[r2SCAN] Mn solute at the Σ3 (112)[1-10] STGB in fcc Ir, one solute per 0.72 nm² of boundary area (remark: not checked against measurements): E(solute at its most stable site on either fracture surface) − E(solute on a substitutional site in bulk Ir) = -0.57 eV